First-principles data

PdPt5Ge3 (Amm2), (010) surface, 5.8 Å film | MACE-MPA-0 (machine-learned potential) | surface energy 1.24 J/m²
wurtzite aluminium arsenide(11-20) slab (#186), 6.0 Å film | MACE-MPA-0+D3(BJ) (machine-learned potential) | surface energy 0.82 J/m²
zinc-blende SiGe(110) slab, 6.0 Å film, hydrogen-capped | LDA | calculated smallest direct gap 1.535 eV
orthorhombic Co2NiSi6(100) slab (#71), 3.8 Å film | GGA-PBEsol | mean distance to the nearest neighbour 2.280 Å | distance between the film's outermost nuclei 2.107 Å | shortest distance between two atoms 2.270 Å
hexagonal columbium carbide (#194) | RPBE | formation energy -0.50 eV per atom [observed: NbC (NaCl type, Fm-3m): formation enthalpy -139.8 kJ/mol]
tetragonal Cs2MnH5F (#107) | GGA-PBEsol | net magnetic moment 0.33 μB per atom
monoclinic RuNiGe2 (#4) | PET-OMat-S (machine-learned potential) (remark: without LO-TO splitting) | highest zone-center phonon frequency 279 cm⁻¹
cubic strontium difluoride(111) slab (#225), 10.2 Å film | PET-MAD-S 1.6 (machine-learned potential) | surface energy 0.44 J/m² [observed: surface energy 0.356 J/m² (single crystal, (111) face, cleavage)]
orthorhombic CoNiSi2(010) slab (#26), 17.2 Å film | r²SCAN | work function 4.17 eV
orthorhombic Ti3Cu2Al(010) slab (#59), 16.7 Å film | LDA | surface energy 2.32 J/m²
scheelite SrWO4 (I41/a), (001) surface, 5.9 Å film | r²SCAN | surface energy 0.52 J/m²
trigonal B2PSb(11-20) slab (#156), 5.2 Å film | GGA-PBEsol | work function 5.42 eV
orthorhombic SrIrO3 (#63), neutral Sr monovacancy (V_Sr), 30-atom cell | r2SCAN+rVV10 (remark: doubtful) | density of states within about 0.4 eV of the Fermi level 0.534 states/eV per atom
Al2AsSb (P3m1) | LDA | volume 25.3 Å³ per atom
trigonal SrInAl2Sb(11-20) slab (#156), 4.5 Å film | GGA-PBE (remark: doubtful: it includes the strain energy of another functional's geometry) | surface energy 0.44 J/m²
trigonal CdZn2SeTe2 (#156) | GGA-PBEsol | elastic constant C33 94.47 GPa | elastic constant C44 17.53 GPa | Poisson's ratio (Hill average) 0.322 | longitudinal speed of sound in a polycrystal 3.655 km/s | transverse speed of sound in a polycrystal 1.875 km/s | elastic Debye temperature 206.3 K